r2SCAN gives CrTiH4 (space group C2/m, #12) a calculated energy band gap of 0.0 eV.

HSE06 gives BiCs4H (space group Cmc2_1, #36) a calculated energy band gap of 1.1 eV.

HSE06 predicts that AgYS2 (space group I4_1md, #109) has a calculated energy band gap of 1.9 eV.

r2SCAN+U predicts that Mn5Li2O11 (space group C2/m, #12) has a calculated energy band gap of 2.3 eV.

PBE gives ZrPtSn (space group F-43m) a calculated energy band gap of 1.0 eV.

r2SCAN0 gives TaTlF6 (space group Fm-3m, #225) a calculated energy band gap of 7.6 eV.

HSE06 predicts that Tl2C15F2 (space group P321, #150) has a calculated energy band gap of 0.0 eV.

HSE06 predicts that Ag2CuSbS3 (space group Cc) has a calculated energy band gap of 1.5 eV.

HSE06 predicts that WScN3 (space group R3c, #161) has a calculated energy band gap of 2.5 eV.

r2SCAN predicts that ZnAlHfN3 (space group R3m) has a calculated energy band gap of 2.6 eV.

HSE06 predicts that GaInCdTe4 (space group I-4, #82) has a calculated energy band gap of 1.8 eV.

r2SCAN+rVV10 gives ZrSb (space group P6_3/mmc, #194) a calculated energy band gap of 0.0 eV.

r2SCAN gives WMn2B2 (space group P42/mnm) a calculated energy band gap of 0.0 eV.

r2SCAN predicts that V2RbSe2F (space group P4/mmm, #123) has a calculated energy band gap of 1.7 eV.

r2SCAN predicts that BaAs2O6 (space group P-31m, #162) has a calculated energy band gap of 4.3 eV.

r2SCAN+rVV10 gives BeCuTl2Cl6 (space group P2_1/m, #11) a calculated energy band gap of 1.1 eV.